Cl-doped 2H-MoSe$_{2}$ (P63/mmc) with 2.08% of Se sites substituted (6.7×10²⁰ cm⁻³), bulk layered host at its undoped r2SCAN+rVV10 lattice constants, regularly spaced neutral dopants, without spin-orbit effects by r²SCAN on r²SCAN+rVV10 geometries (remark: the same calculation in HSE06 missed its lab check; the sampled k-points may miss some valleys) => m*$_{e}$,opt of the undoped host at matched carrier density with jellium compensation 0.673 m_e, bare plasma energy of the jellium-doped host at the same electron density 1.17 eV
reaction Al(hfac)(CH3)* → Al(hfac)* + CH3* on Al-terminated θ-CuAl2(001), hfac: hexafluoroacetylacetonate by optB88-vdW//rev-vdW-DF2 (remark: the same calculation in rev-vdW-DF2 missed its lab check) => activation energy (E$_{a}$) relative to the adsorbed reactant state 1.66 eV
Si(001)-(2×1):Cl, reaction PH3(g) + Cl* → PH2* + HCl(g) (exchange with a surface group; the two bonds swap partners) at a surface Ge atom next to Si, 2.36 nm² supercell by RPBE//r²SCAN+rVV10 (remark: not checked against measurements) => binding energy before reaction (negative if bound) 0.06 eV, E(separated products) − E(separated reactants) 0.29 eV, reaction energy to the adsorbed product state, referenced to the separated reactants, before desorption 1.34 eV
CH3CCHC(CH3)O adsorbed on Co/Si-terminated CoSi(100) by rev-vdW-DF2 (remark: this method missed its lab check) => formation energy E$_{f}$ with respect to gaseous CH$_{4}$, H$_{2}$O and H$_{2}$ 3.99 eV
Ge-for-W substitution in a freestanding 2H-phase WSe$_{2}$ monolayer by dielectric-dependent range-separated hybrid r²SCAN (remark: such values missed their lab check) => transition level ε(+/0) measured from the VBM 0.41 eV, transition level ε(+/0) measured down from the CBM 2.16 eV, ε(+1/0) vs. vacuum -5.35 eV, transition level ε(0/-) measured from the VBM 1.35 eV, transition level ε(0/-) measured down from the CBM 1.22 eV, ε(0/-1) vs. vacuum -4.41 eV
substrate-free ZrO$_{2}$ film with a thickness of 5 cation layers, cut parallel to the (111) plane of the polar Pca21 crystal, polar axis: c, cell: 1x2 (92 Å²), positive face: F⁻ added, negative face: F replaces O, 3 of each per cell by r²SCAN+rVV10 (remark: not checked against measurements) => average bond length d$_{avg}$ in cation layer 1 counted from the face on the positive side of the polarization 2.125 angstrom, average bond length d$_{avg}$ in cation layer 2 counted from the face on the positive side of the polarization 2.169 angstrom, average bond length d$_{avg}$ in cation layer 3 counted from the face on the positive side of the polarization 2.150 angstrom, average bond length d$_{avg}$ in cation layer 4 counted from the face on the positive side of the polarization 2.147 angstrom, average bond length d$_{avg}$ in cation layer 5 counted from the face on the positive side of the polarization 2.119 angstrom
CH$_{2}$CHC_ads → CHCHC_ads + H_ads on aluminum-terminated Al$_{3}$Ta(110) by optB88-vdW//rev-vdW-DF2 (remark: the same calculation in rev-vdW-DF2 missed its lab check) => activation energy (E$_{a}$) relative to the adsorbed reactant state 1.21 eV
reaction CO* → C* + O* on Si-terminated C54-TiSi2(111) precovered with 13.2 Si per nm², supercell area of 1.36 nm² by rev-vdW-DF2 (remark: not checked against measurements; the surface itself rearranges; the search may have missed a lower arrangement of the layer) => energy change of the surface reaction, each species adsorbed on its own -1.35 eV
hydroxylated monoclinic HfO2(-111), with 2.3 terminal OH and 2.3 bridging OH per nm², C atom (bonded to H, 2 C and Hf; one of 8 alike) of intact adsorbed Hf(MeCp)2Me(OMe), coverage 0.76 per nm² by r²SCAN+rVV10 => length of the C–H bond 1.08 angstrom, C-C bond length (min) 1.41 angstrom, upper end of the C–C bond-length range 1.42 angstrom, length of the C–Hf bond 2.51 angstrom, z coordinate relative to the highest non-hydrogen atom of the slab without adsorbate 4.0 angstrom
gas-phase reaction e + MoF$_{3}$Cl$_{3}$ → MoF$_{2}$Cl$_{3}$ + F⁺ + 2e by CCSD(T)//ωB97X-D3(BJ) (remark: not checked against measurements; some of this molecule's thresholds have a large triples correction) => thermochemical onset at 0 K 20.35 eV
amorphous-phase InGaZnO$_{4}$, Zn atom (bonded to 5 O at 1.92 to 2.49 Å), defect-free quenched configuration #3 by HSE06 on r²SCAN geometries (remark: such values missed their lab check; a learned potential made the glass) => ⁶⁷Zn quadrupolar coupling constant C_Q -14.4 MHz
Ta(NtBu)(NMe2)3 adsorbed on α-cristobalite SiO2(101) with 4.9 single silanols per nm², coverage 0.61 per nm², reacted: TaC10H29N4 (with H2 from the surface, on O) by r²SCAN+rVV10 (remark: this method missed its lab check; other products may be lower) => ΔE$_{ads}$, reactive, from the gas phase (exothermic < 0) -2.77 eV
wurtzite Al$_{0.67}$Sc$_{0.33}$N co-doped with Ca (8.33% of cation sites) and Hf (8.33% of cation sites), zero external stress, random alloy modelled by one Al$_{24}$Sc$_{16}$Hf$_{4}$Ca$_{4}$N$_{48}$ SQS by r²SCAN+rVV10 (remark: this method missed its lab check) => ε∞ (E ⊥ c) 5.30, high-frequency dielectric constant parallel to the c axis 5.59
otherwise clean InP(001)-2×4 with mixed dimers, reaction C2H5* + H* → C2H6(g) (recombinative desorption) at the two atoms of one dimer (In-C2H5 and P-H), 2.77 nm² cell by transition-state theory on HSE06-D3(BJ)//r²SCAN+rVV10 (remark: r2SCAN+rVV10 missed its lab check on barriers; a higher saddle may lie on the way; the surface rearranged as it relaxed) => base-10 logarithm of the barrier-crossing rate constant in s⁻¹ at 400 °C 1.4, base-10 logarithm of the barrier-crossing rate constant in s⁻¹ at 550 °C 3.5, base-10 logarithm of the barrier-crossing rate constant in s⁻¹ at 700 °C 4.9
the first transition state in the aqueous cleavage of the Ge-N bond of Ge(OH)3-NH2 (a cluster model of the oxidised surface of a nitride of Ge) by H3PO4, 3 further explicit waters, etchant at 1 mol/L, associative path; at this point: Ge-O forms by B3LYP-D4/C-PCM => Ge–N distance to the leaving group 1.940 angstrom, imaginary frequency magnitude 59 cm⁻¹, bond-forming Ge–O distance 2.948 angstrom, angle θ between the incipient bond and the bond to the leaving group (LG) 163 deg
single gas-phase pair of neutral Ne and V atoms, most stable electronic state found within the spin-unrestricted approach by scalar-relativistic Hartree-Fock (remark: unlike r2SCAN's) => net number of unpaired electrons at 0.6 Å 3, net number of unpaired electrons at 0.7 Å 3, net number of unpaired electrons at 0.8 Å 3, net number of unpaired electrons at 0.9 Å 5, net number of unpaired electrons at 1 Å 3, net number of unpaired electrons at 1.3 Å 3